rhombohedral K3Y2Zr4Co4Bi5Se2 (space group R3m)
functional: r²SCAN+rVV10, with faces that a learned potential relaxed and DFT didn't
formation energy of a 5 nm nanoparticle from MLIP-relaxed slabs (no DFT relaxation): -0.602 eV atom⁻¹

tetragonal Y3Si2 (space group P4/mbm)
functional: DFT-r2SCAN
density: 4.49 g cm⁻³
signed distance to the hull of all other phases (positive above): 29 meV/atom
cohesive energy (E_coh): 5.12 eV atom⁻¹
electronic DOS g(E_F): 0.50 per eV per atom

tetragonal Li6MnO4 (space group P42/nmc)
functional: r²SCAN+U
maximum local magnetic moment: 3.97 μ_B
net magnetization: 0.00 T
energy of the lowest non-ferromagnetic order relative to the ferromagnetic state: -3 meV per magnetic atom

tetragonal CaHfN2 (space group I41/amd)
functional: DFT-HSE06
calculated min. direct gap: 1.07 eV
calculated electronic band gap E_g with SOC included: 1.02 eV

orthorhombic CsZr14S12 (space group Cmmm), compare: mixture
functional: RPBE
V_0 (RPBE): 21.55 Å3/atom
RPBE enthalpy of formation ΔH_f at 0 K: -1.328 eV atom⁻¹

orthorhombic Ca6NiCu5As6 (space group Amm2)
functional: DFT-HSE06
E_form: -0.8 eV atom⁻¹

Ba3Ga2C12 (space group P-6m2)
functional: r²SCAN+rVV10
modulus of rigidity: 74 GPa
Young's modulus of elasticity: 183 GPa

In4GaTe5 (space group Cmcm)
functional: DFT-HSE06
calculated band gap: 1.0 eV